| compound | space group | theory | energy of mixing from Cs2TaCl4I2 and Cs2TaBr4I2 in the I4/mmm structure [meV/atom] |
|---|---|---|---|
| Cs₂TaBr₂Cl₂I₂ | Fmmm | DFT (r2SCAN) | -2.355 |